GW (G0W0 from r²SCAN) predicts that Ag2S3Si in P21/c, monoclinic (+2% [010] uniaxial strain) has a theoretical bandgap energy of 2.49 eV.
HSE06 gives In7Te in Fm-3m, cubic (-1.5% [110] uniaxial strain) (remark: doubtful: the k-mesh, or the interpolation on it, may be too coarse) a cell volume per atom of 28.3 Å³ per atom.
r2SCAN gives Cu2GaPd4Y in R-3m, rhombohedral an E_f of -0.54 eV/atom.
r2SCAN predicts that Cu4Nb in I4/m, tetragonal has an average DOS within approximately ±0.2 eV of the Fermi level of 0.612 states/eV per atom, an elastic stiffness c11 of 231.1 GPa, an elastic stiffness c12 of 157.6 GPa, an elastic stiffness c13 of 137.1 GPa, an elastic stiffness c33 of 238.4 GPa and an elastic stiffness c44 of 45.77 GPa.
r2SCAN gives Ga2ScSe6Y3 in Cm, monoclinic (biaxially strained by +0.8% in the (100) plane) an average DOS within approximately ±0.4 eV of the Fermi level of 0.465 states/eV per atom, a strain energy per atom of 0.958 meV atom⁻¹ and an avg. in-plane stress (+ = tension) of 0.807 GPa.
PBEsol predicts that Cd2Hg2Se5Zn in I-4m2, tetragonal (+1% [001] uniaxial strain) has a cell volume per atom of 27.4 Å³ per atom.
SevenNet-l3i5 (machine-learned potential) gives CrCo2PdN in P4/mmm an E_f of -0.16 eV/atom.
WC gives GeMn8 in I4/mmm, tetragonal a theoretical bandgap energy of 0.00 eV.
LDA gives Li7O6Ta in R3, rhombohedral (biaxially strained by +1% in the (10-10) plane, cell otherwise fixed) (remark: doubtful: the differences between the cells may be largely numerical noise or rounding) a directionally averaged hole effective mass (harmonic mean) of 1.208 m_e.
LAK predicts that InS6Y3 in Cmc21, orthorhombic has a theoretical bandgap energy of 2.75 eV.
LDA predicts that Au2SbSn in Imma, orthorhombic (remark: doubtful: it includes the strain energy of another functional's geometry) has an E_f of 0.05 eV/atom.
PET-MAD-S 1.6 (machine-learned potential) predicts that HfIn4Rh6Ti in Amm2, orthorhombic (biaxially strained by +1% in the (001) plane) (remark: doubtful: it relaxed to a cell whose proportions differ from the given one's by over 8%) has a cell volume per atom of 16.6 Å³ per atom.